Calculated properties

NaSrAlH₆ [F-43m] / r²SCANh / net magnetic moment μ 0.0 μB per atom
potassium difluorophosphate [P2₁/m] / PBE / net magnetic moment μ 0.0 μB per atom